First-principles data

Formula & Space group & Theory & Remark & Mixing energy relative to WMoS$_2$Se$_2$ and WHfS$_2$Se$_2$ in the Pm structure [meV/atom] \\
\hline
W2HfMoS4Se4 & Pm & LDA & doubtful: it includes the strain energy of another functional's geometry & -4.411 \\